DFT results

formula; space group; case; functional; remark; result
A15 Mo3Ge; -; (111) surface orientation, [10-1] transport direction, no grain boundaries, purely diffuse surface scattering; r²SCAN + a Boltzmann size-effect model; "not checked against measurements; its bulk resistivity comes from a calculation that missed its lab check"; "295 K resistivity of a square nanowire, 5 nm × 5 nm cross-section 32.7 μΩ cm; 295 K resistivity of a square nanowire, 10 nm × 10 nm cross-section 23.6 μΩ cm; 295 K resistivity of a square nanowire, 20 nm × 20 nm cross-section 19.1 μΩ cm"
Li2PdIn; F-43m; (111) top surface, current in that plane and perpendicular to [10-1], single crystal with fully diffuse surfaces; r²SCAN + a Boltzmann size-effect model; "not checked against measurements; its bulk resistivity comes from a calculation that missed its lab check"; "295 K resistivity of a square nanowire, 5 nm × 5 nm cross-section 25.2 μΩ cm; 295 K resistivity of a square nanowire, 10 nm × 10 nm cross-section 16.6 μΩ cm; 295 K resistivity of a square nanowire, 20 nm × 20 nm cross-section 12.3 μΩ cm"
Au3Cd; Pm-3m; (001) top surface, current in that plane and perpendicular to [100], single crystal with fully diffuse surfaces; r²SCAN + a Boltzmann size-effect model; "not checked against measurements; its bulk resistivity comes from a calculation that missed its lab check"; "295 K resistivity of a square nanowire, 5 nm × 5 nm cross-section 24.5 μΩ cm; 295 K resistivity of a square nanowire, 10 nm × 10 nm cross-section 15.1 μΩ cm; 295 K resistivity of a square nanowire, 20 nm × 20 nm cross-section 10.4 μΩ cm"
D022 Al3Nb; -; D0_22 structure, orientation-averaged, single crystal, diffuse surface scattering (p = 0); PBEsol + a Boltzmann size-effect model; "not checked against measurements; its bulk resistivity comes from a calculation that missed its lab check"; "295 K resistivity of a square nanowire, 5 nm × 5 nm cross-section 176 μΩ cm; 295 K resistivity of a square nanowire, 10 nm × 10 nm cross-section 102 μΩ cm; 295 K resistivity of a square nanowire, 20 nm × 20 nm cross-section 62.9 μΩ cm; 295 K resistivity of a square nanowire, 50 nm × 50 nm cross-section 38.4 μΩ cm"
YCo2B2; I4/mmm; grain-boundary-free, perfectly rough surfaces (p = 0), orientationally averaged; RPBE + a Boltzmann size-effect model; "not checked against measurements; its bulk resistivity comes from a calculation that missed its lab check"; "295 K resistivity of a square nanowire, 5 nm × 5 nm cross-section 45.6 μΩ cm; 295 K resistivity of a square nanowire, 10 nm × 10 nm cross-section 29.1 μΩ cm; 295 K resistivity of a square nanowire, 20 nm × 20 nm cross-section 20.9 μΩ cm; 295 K resistivity of a square nanowire, 50 nm × 50 nm cross-section 16.2 μΩ cm"
CaAg2Ge2; I4/mmm; (111) top surface, current in that plane and perpendicular to [1-10], single crystal with fully diffuse surfaces; r²SCAN + a Boltzmann size-effect model; "not checked against measurements; its bulk resistivity comes from a calculation that missed its lab check"; "295 K resistivity of a square nanowire, 5 nm × 5 nm cross-section 31.1 μΩ cm; 295 K resistivity of a square nanowire, 10 nm × 10 nm cross-section 19.8 μΩ cm; 295 K resistivity of a square nanowire, 20 nm × 20 nm cross-section 14.2 μΩ cm"
Sc2RuIn; P4/mmm; (100) surface orientation, [010] transport direction, no grain boundaries, purely diffuse surface scattering; r²SCAN + a Boltzmann size-effect model; "not checked against measurements; its bulk resistivity comes from a calculation that missed its lab check"; "295 K resistivity of a square nanowire, 5 nm × 5 nm cross-section 36.8 μΩ cm; 295 K resistivity of a square nanowire, 10 nm × 10 nm cross-section 28.3 μΩ cm; 295 K resistivity of a square nanowire, 20 nm × 20 nm cross-section 23.4 μΩ cm"
Mg2Cu; Fddd; averaged over crystallographic orientations, no grain boundaries, Fuchs-Sondheimer p = 0, c > b > a; RPBE + a Boltzmann size-effect model; "not checked against measurements; its bulk resistivity comes from a calculation that missed its lab check"; "295 K resistivity of a square nanowire, 5 nm × 5 nm cross-section 32.9 μΩ cm; 295 K resistivity of a square nanowire, 10 nm × 10 nm cross-section 19.7 μΩ cm; 295 K resistivity of a square nanowire, 20 nm × 20 nm cross-section 13.0 μΩ cm; 295 K resistivity of a square nanowire, 50 nm × 50 nm cross-section 8.85 μΩ cm"
Nb2B3; Cmcm; (011) top surface, current along [100], single crystal with fully diffuse surfaces; r²SCAN + a Boltzmann size-effect model; "not checked against measurements; its bulk resistivity comes from a calculation that missed its lab check"; "295 K resistivity of a square nanowire, 5 nm × 5 nm cross-section 37.4 μΩ cm; 295 K resistivity of a square nanowire, 10 nm × 10 nm cross-section 24.2 μΩ cm; 295 K resistivity of a square nanowire, 20 nm × 20 nm cross-section 17.6 μΩ cm"
LiPt; P-6m2; (10-11) single crystal, in-plane transport perpendicular to [-12-10], fully diffuse surface scattering (p = 0); r²SCAN + a Boltzmann size-effect model; "not checked against measurements; its bulk resistivity comes from a calculation that missed its lab check"; "295 K resistivity of a square nanowire, 5 nm × 5 nm cross-section 72.4 μΩ cm; 295 K resistivity of a square nanowire, 10 nm × 10 nm cross-section 40.8 μΩ cm; 295 K resistivity of a square nanowire, 20 nm × 20 nm cross-section 25.0 μΩ cm"
L12 Cu3Au; Pm-3m; (110) top surface, current in that plane and perpendicular to [001], single crystal with fully diffuse surfaces; r²SCAN + a Boltzmann size-effect model; "not checked against measurements; its bulk resistivity comes from a calculation that missed its lab check"; "295 K resistivity of a square nanowire, 5 nm × 5 nm cross-section 21.8 μΩ cm; 295 K resistivity of a square nanowire, 10 nm × 10 nm cross-section 12.4 μΩ cm; 295 K resistivity of a square nanowire, 20 nm × 20 nm cross-section 7.72 μΩ cm"
rock salt SnAs; -; grain-boundary-free, perfectly rough surfaces (p = 0), orientationally averaged; PBEsol + a Boltzmann size-effect model; "not checked against measurements; its bulk resistivity comes from a calculation that missed its lab check; the phonons aren't converged"; "295 K resistivity of a square nanowire, 5 nm × 5 nm cross-section 27.4 μΩ cm; 295 K resistivity of a square nanowire, 10 nm × 10 nm cross-section 17.1 μΩ cm; 295 K resistivity of a square nanowire, 20 nm × 20 nm cross-section 12.0 μΩ cm; 295 K resistivity of a square nanowire, 50 nm × 50 nm cross-section 9.10 μΩ cm"
Li2PtIn; F-43m; (110) surface orientation, [1-10] transport direction, no grain boundaries, purely diffuse surface scattering; r²SCAN + a Boltzmann size-effect model; "not checked against measurements; its bulk resistivity comes from a calculation that missed its lab check"; "295 K resistivity of a square nanowire, 5 nm × 5 nm cross-section 27.2 μΩ cm; 295 K resistivity of a square nanowire, 10 nm × 10 nm cross-section 17.8 μΩ cm; 295 K resistivity of a square nanowire, 20 nm × 20 nm cross-section 13.1 μΩ cm"